DFT results

According to DFT (r2SCAN), NbPd₂Zn₃ in P4/mmm has a unscreened plasma energy of free electrons of 5.00 eV, a least unscreened plasma energy over polarisations of 4.26 eV, a lowest plasmon of 15.27 eV, a plasmonic quality −ε1/ε2 at 633 nm of 0.49, a sunlight absorbed by an opaque piece of 37 % and a daylight through a 10 nm film of 31 %.
At the r2SCAN+U level, Cl₆Pu₂Tl in C2/m shows a site moments (Pu) of 5.12 μB.
At the DFT (r2SCAN) level, AgPSc₄ in F-43m shows a magnetisation of 0.11 T and a spin polarisation at Fermi level of 11 %.
According to r2SCAN+rVV10, C₄H₁₀O₃S in P2₁/c has an electrons per atom (filled shells, C 2p) of 2.9, a band centre from the valence band top (filled shells, C 2p) of -5.10 eV, an electrons per atom (filled shells, H 1s) of 0.6, a band centre from the valence band top (filled shells, H 1s) of -5.43 eV, an electrons per atom (filled shells, O 2p) of 4.8 and a band centre from the valence band top (filled shells, O 2p) of -3.21 eV.
According to r2SCAN+rVV10, C5H5NICl in P-1 has an electron density of states mass of 5.6 m_e, an effective density of conduction states at 300 K of 3.4e+20 per cm³, a distance to the next conduction band of 0.11 eV, a hole mass of 12 m_e, a hole density of states mass of 13 m_e and an effective density of valence states at 300 K of 1.1e+21 per cm³.
At the DFT (r2SCAN) level, Ca₅HSn₃ in I4/mcm shows a mean Bader charge (Ca) of 1.36 e, a mean Bader charge (Sn) of -1.99 e and a mean Bader charge (H) of -0.83 e.
According to r2SCAN+rVV10, cadmium diarsenide in Pna2₁ has a field gradient Vzz (Cd) of -4.79 ×10²¹ V/m² and a field gradient's asymmetry (Cd) of 0.91.
According to DFT (r2SCAN), Mn₂ScSi₂Y in P4mm has a unscreened plasma energy of free electrons of 1.50 eV, a least unscreened plasma energy over polarisations of 1.41 eV, a lowest plasmon of 16.11 eV, a sunlight absorbed by an opaque piece of 50 %, a daylight through a 10 nm film of 28 % and a width of hyperbolic range of 0.00 eV.
At the r2SCAN+rVV10 level, the 121Sb Mössbauer spectrum of kermesite (Sb2OS2) in P-1 shows a mean isomer shift against InSb of -4.84 mm/s.
According to DFT (r2SCAN), Mn₄NbW in F-43m has an interband ε2 (3 eV) of 22 and an interband ε2 (5 eV) of 12.
At the DFT (r2SCAN) level, NbVIr2Ge2 in Pm shows a hole mass (at 6° from a) of 0.76 m_e, a hole mass (at 6° from the normal to the ab plane) of 0.80 m_e and a hole mass (along b) of 0.85 m_e.
At the r2SCAN+U level, Cl₅CuPuRb in C2/c shows an other spins edge below the valence band top of 0.08 eV and an other spins edge above the conduction band bottom of 1.74 eV.
At the r2SCAN+rVV10 level, alpha-zirconium(II) iodide in P2₁/m shows an elastic constant (C44) of 8.6 GPa, an elastic constant (C55) of 4.1 GPa, an elastic constant (C66) of 33.4 GPa, an elastic constant (C15) of 1.8 GPa, an elastic constant (C25) of -1.5 GPa and an elastic constant (C35) of -0.9 GPa.
At the hybrid DFT (HSE06) level, Y2CuInSe4 in Cmcm shows a theoretical least direct gap of 1.52 eV and a theoretical band gap with spin-orbit coupling of 1.05 eV.
At the r2SCAN+U+rVV10 level, Cl₄Cs₂I₂V in Immm shows a field gradient Vzz (Cl) of 10.4 ×10²¹ V/m², a field gradient's asymmetry (Cl) of 0.20, a quadrupole coupling size (Cl) of 20.6 MHz and a highest NQR line (Cl) of 10.4 MHz.
At the DFT (r2SCAN) level, TaMo3 in P4/nmm shows a colour CIELAB (L*) of 81, a colour CIELAB (a*) of 1, a colour CIELAB (b*) of 2 and a colour CIELAB (C*) of 2.